Computed values

When Al on Zn's site in Zn2TiO4 in P4322 (site 4a at 0 0.24 0) is calculated with r2SCAN with HSE06 band edges (remark: further charges may be stable), the emission width at 300 K (hole capture at charge 0) is 0.58 eV. When the (110) surface of Sc2Cr4Si5 in Ibam (ending in Sc over 4 Si) is calculated with r2SCAN, the work function is 3.49 eV. We ran r2SCAN on the (31-1) surface of Sr2MgTeO6 in C2/m (ending in O over O) and found that its outer atoms move out from slab middle (O) is -0.21 Å. When the (100) face of triclinic BiNiO(AsO4) in P-1 (outermost layer BiO, subsurface O, from the bulk band edges) is calculated with HSE06, the ionization energy is 6.57 eV. When a dilute Ba impurity in full-Heusler Co2FeAl is calculated with r2SCAN (remark: it replaces Al; with a chemical potential of -1.12 eV for the replaced atom), the heat of solution from its element is 5.80 eV. We ran r2SCAN on orthorhombic YWN2 in Pnma and found that its states at Fermi level with spin-orbit coupling is 0.05 per eV per atom and its cohesive energy with spin-orbit coupling is 6.56 eV/atom. We ran r2SCAN with HSE06 band edges on a lithium-for-magnesium substitution (LiMg) in orthorhombic ordered MgSe0.8S0.2 in Immm (at (0, 0, 0), Wyckoff 2a) (remark: further charges may be stable) and found that its unpaired electrons (charge 0) is 1 and its unpaired electrons (charge -1) is 0.00. We ran RPA+ on r2SCAN's orbitals on Na migration by the interstitial mechanism in ZnO (wurtzite, charge +1) (remark: this method missed its lab check) and found that its migration barrier (within the (0 0 1) plane) is 1.08 eV. We ran r2SCAN on the tetragonal Fe2AuAl3(100) surface in P4/mmm (outermost layer half a plane of Al, subsurface Fe2Au) and found that its work function is 4.12 eV. We ran HSE06 on the (010) surface of NaNb6O15F in Amm2 (ending in Nb2O3 over O, from the bulk band edges) and found that its electron affinity is 5.71 eV. When a hydrogen interstitial (H_{i}) in rhombohedral barium zirconate in R-3c is calculated with r2SCAN with HSE06 band edges, the transition level above valence band (+1/-1) is 3.90 eV and the transition level below conduction band (+1/-1) is 0.80 eV. We ran r2SCAN on the (110) surface of Zr2Se in Pnnm (ending in Se over Zr) and found that its work function is 3.73 eV. When a neutral vacant hafnium site (VHf) in monoclinic HfNbO4 in P21/c (Hf-rich conditions) is calculated with r2SCAN, the unrelaxed formation energy is 8.92 eV and the change of net moment is 0.0 μB. When the (001) surface of Rb2PdSe2 in Immm (ending in Rb over PdSe2, from the bulk band edges) is calculated with HSE06, the ionization energy is 2.71 eV. We ran r2SCAN+rVV10 with HSE06 band edges on Sb on Se's site in beta-InSe in P63/mmc and found that its zero phonon line (electron capture at charge 0) is 0.86 eV, its relaxation energy (electron capture at charge 0) is 0.23 eV, its mean phonon energy (electron capture at charge 0) is 14 meV, its lower bound on the Huang Rhys factor (electron capture at charge 0) is 16.3, its classical barrier to nonradiative capture (electron capture at charge 0) is 0.45 eV and its emission peak if radiative (electron capture at charge 0) is 0.64 eV. We ran r2SCAN on a disordered solid solution of CoRhMnSn in Fm-3m and found that its mean nearest neighbour distances (Co–Mn) is 2.62 Å, its mean nearest neighbour distances (Co–Sn) is 2.63 Å, its mean nearest neighbour distances (Rh–Mn) is 2.68 Å and its mean nearest neighbour distances (Rh–Sn) is 2.67 Å.